Computed values

NaAuNpSe3 (Cmcm) by r2SCAN+rVV10 => principal component of the electric field gradient at the sodium site 0.21 ×10²¹ V/m², ηQ(Na) 0.86, Na quadrupolar coupling magnitude 0.531 MHz, position of the highest-frequency peak in the sodium NQR spectrum 0.297 MHz
intermetallic Ti3MnCu2Al3 (P-62m) by r2SCAN => principal component of the electric field gradient at the aluminum site -1.52 ×10²¹ V/m², ηQ(Al) 0.66, Al quadrupolar coupling magnitude 5.40 MHz, position of the highest-frequency peak in the aluminum NQR spectrum 1.51 MHz
intermetallic VPd5 (Cmmm) by r2SCAN => principal component of the electric field gradient at the vanadium site 2.20 ×10²¹ V/m², ηQ(V) 0.41, V quadrupolar coupling magnitude 2.77 MHz, position of the highest-frequency peak in the vanadium NQR spectrum 0.584 MHz
Cs2MgH4 (cesium magnesium hydride) (I4/mmm) by r2SCAN => principal component of the electric field gradient at the cesium site 2.20 ×10²¹ V/m², ηQ(Cs) 0.00, Cs quadrupolar coupling magnitude 0.183 MHz, position of the highest-frequency peak in the cesium NQR spectrum 0.039 MHz, principal component of the electric field gradient at the magnesium site -2.16 ×10²¹ V/m², ηQ(Mg) 0.00
LaMgCu2Ge2 (P-3m1) by r2SCAN => principal component of the electric field gradient at the lanthanum site 0.04 ×10²¹ V/m², ηQ(La) 0.00, La quadrupolar coupling magnitude 0.202 MHz, position of the highest-frequency peak in the lanthanum NQR spectrum 0.043 MHz, principal component of the electric field gradient at the magnesium site 0.15 ×10²¹ V/m², ηQ(Mg) 0.00
LaRh2O5 (lanthanum rhodium oxide) (Pnma) by r2SCAN => principal component of the electric field gradient at the lanthanum site 8.19 ×10²¹ V/m², ηQ(La) 0.70, La quadrupolar coupling magnitude 40.8 MHz, position of the highest-frequency peak in the lanthanum NQR spectrum 8.29 MHz, principal component of the electric field gradient at the rhodium site -4.23 ×10²¹ V/m², ηQ(Rh) 0.72
intermetallic Sc2Co3Al (R-3m) by r2SCAN => principal component of the electric field gradient at the scandium site -0.55 ×10²¹ V/m², ηQ(Sc) 0.00, Sc quadrupolar coupling magnitude 2.95 MHz, position of the highest-frequency peak in the scandium NQR spectrum 0.632 MHz, principal component of the electric field gradient at the cobalt site 0.98 ×10²¹ V/m², ηQ(Co) 0.65
RbLaSe2 (rubidium lanthanum selenide) (P63/mmc) by r2SCAN+rVV10 => principal component of the electric field gradient at the rubidium site -4.32 ×10²¹ V/m², ηQ(Rb) 0.00, Rb quadrupolar coupling magnitude 14.0 MHz, position of the highest-frequency peak in the rubidium NQR spectrum 6.98 MHz, principal component of the electric field gradient at the lanthanum site 4.19 ×10²¹ V/m², ηQ(La) 0.00
intermetallic ZrTiCu2 (P4/mmm) by r2SCAN => principal component of the electric field gradient at the zirconium site -3.57 ×10²¹ V/m², ηQ(Zr) 0.00, Zr quadrupolar coupling magnitude 15.2 MHz, position of the highest-frequency peak in the zirconium NQR spectrum 4.56 MHz, principal component of the electric field gradient at the titanium site 1.68 ×10²¹ V/m², ηQ(Ti) 0.00
Ta3NbFe2 (P4/mmm) by r2SCAN => principal component of the electric field gradient at the niobium site 4.91 ×10²¹ V/m², ηQ(Nb) 0.00, Nb quadrupolar coupling magnitude 38.0 MHz, position of the highest-frequency peak in the niobium NQR spectrum 6.33 MHz, principal component of the electric field gradient at the iron site -2.17 ×10²¹ V/m², ηQ(Fe) 0.00
SrPd7Sn2P2 (strontium palladium tin phosphide) (C2/m) by r2SCAN => principal component of the electric field gradient at the phosphorus site -1.28 ×10²¹ V/m², ηQ(P) 0.05
FrCuO2 (francium copper oxide) (Cmcm) by r2SCAN => principal component of the electric field gradient at the francium site 16.8 ×10²¹ V/m², ηQ(Fr) 0.82, principal component of the electric field gradient at the copper site -9.98 ×10²¹ V/m², ηQ(Cu) 0.23, Cu quadrupolar coupling magnitude 53.1 MHz, position of the highest-frequency peak in the copper NQR spectrum 26.8 MHz
TiMoP2 (titanium molybdenum phosphide) (P-3m1) by r2SCAN => principal component of the electric field gradient at the titanium site -1.16 ×10²¹ V/m², ηQ(Ti) 0.00, Ti quadrupolar coupling magnitude 6.93 MHz, position of the highest-frequency peak in the titanium NQR spectrum 1.48 MHz, principal component of the electric field gradient at the molybdenum site -6.31 ×10²¹ V/m², ηQ(Mo) 0.00
SrCr5Se8 (Cm) by r2SCAN => principal component of the electric field gradient at the strontium site -3.79 ×10²¹ V/m², ηQ(Sr) 0.17, Sr quadrupolar coupling magnitude 27.9 MHz, position of the highest-frequency peak in the strontium NQR spectrum 4.64 MHz
Rb2CuF6 (I4/mmm) by r2SCAN => principal component of the electric field gradient at the rubidium site -0.36 ×10²¹ V/m², ηQ(Rb) 0.02, Rb quadrupolar coupling magnitude 1.18 MHz, position of the highest-frequency peak in the rubidium NQR spectrum 0.588 MHz, principal component of the electric field gradient at the copper site 14.2 ×10²¹ V/m², ηQ(Cu) 0.01
pyrolusite (MnO2) by r2SCAN+U => principal component of the electric field gradient at the manganese site 1.13 ×10²¹ V/m², ηQ(Mn) 0.67, Mn quadrupolar coupling magnitude 9.01 MHz, position of the highest-frequency peak in the manganese NQR spectrum 2.52 MHz, principal component of the electric field gradient at the oxygen site -11.4 ×10²¹ V/m², ηQ(O) 0.30